{"formula": "MgGaVO₄", "sg": "Imma", "xc": "r2SCAN+U", "first-neighbor distance r(Ga–O) [Å]": 1.86, "first-neighbor distance r(V–O) [Å]": 1.98, "first-neighbor distance r(Mg–O) [Å]": 2.05}
{"formula": "W2MoTe6", "sg": "P-6m2", "xc": "r2SCAN+rVV10", "first-neighbor distance r(Mo–Te) [Å]": 2.72, "first-neighbor distance r(W–Te) [Å]": 2.72}
{"formula": "AgC₂N₃", "sg": "Pnma", "xc": "r2SCAN+rVV10", "first-neighbor distance r(C–N) [Å]": 1.17, "first-neighbor distance r(Ag–N) [Å]": 2.08}
{"formula": "ordered Mg₀.₅Cd₀.₅Te₀.₂₅Se₀.₇₅", "sg": "C2", "xc": "r2SCAN+rVV10", "first-neighbor distance r(Mg–Se) [Å]": 2.56, "first-neighbor distance r(Cd–Se) [Å]": 2.65, "first-neighbor distance r(Mg–Te) [Å]": 2.76}
{"formula": "NaErGeO₄", "sg": "Pnma", "xc": "r2SCAN", "first-neighbor distance r(Ge–O) [Å]": 1.73, "first-neighbor distance r(Er–O) [Å]": 2.19, "first-neighbor distance r(Na–O) [Å]": 2.35}
{"formula": "Nd(OH)₂Cl", "sg": "P2₁/m", "xc": "r2SCAN", "first-neighbor distance r(O–H) [Å]": 0.96, "first-neighbor distance r(Nd–O) [Å]": 2.42, "first-neighbor distance r(H–Cl) [Å]": 2.55}
{"formula": "CaTaSbO₆", "sg": "P3̄1c", "xc": "r2SCAN", "first-neighbor distance r(Sb–O) [Å]": 1.99, "first-neighbor distance r(Ta–O) [Å]": 1.99, "first-neighbor distance r(Ca–O) [Å]": 2.41}
{"formula": "SrAgInF₆", "sg": "P4₂nm", "xc": "r2SCAN", "first-neighbor distance r(In–F) [Å]": 2.08, "first-neighbor distance r(Sr–F) [Å]": 2.38, "first-neighbor distance r(Ag–F) [Å]": 2.40}